Compound & System & Functional & Remark & Result \\
\hline
F at an interstitial site in amorphous In-Ga-Zn oxide (In:Ga:Zn = 1:1:2 at. ratio) & averaged across sites & HISS & a learned potential made the glass; not checked against measurements; a lower hop is often missed; one hop doesn't show how mobile it is & minimum hopping barrier Eb of F in charge state -1 1.11 eV \\
O-site Cl dopant in amorphous InGaZnO (In/Ga/Zn = 4/1/1) & averaged across sites & HSE06 & a learned potential made the glass; not checked against measurements; a lower hop is often missed; one hop doesn't show how mobile it is; the sites that gave a value needn't be typical & minimum hopping barrier Eb of Cl in charge state +1 1.05 eV \\
an O vacancy holding two H in amorphous InGaZnO4 of low density (4.75 g/cm³) & mean over sites & HISS & a learned potential made the glass; not checked against measurements & lowest elementary-step migration energy of metal-bound H to another metal, charge 0 0.85 eV \\
O-vacancy defect in a-Ga-Sn-Zn-O of metal composition Ga:Sn:Zn = 1:2:4 (atomic) & averaged across sites & HSE06 (relaxed in HSE06) & a learned potential made the glass; not checked against measurements & lowest single-hop vacancy migration barrier, charge +2 0.65 eV \\